Computed values

An O atom (bonded to 1 Ga and 2 Zn at 1.85 to 1.97 Å) in reduced-density amorphous InGaZnO₄ (ρ = 5.53 g cm⁻³) (quenched sample no. 3, free of defects) was studied in LAK on r²SCAN geometries (remark: such values missed their lab check; a learned potential made the glass), where its NQCC C_Q for ¹⁷O equals 4.57 MHz.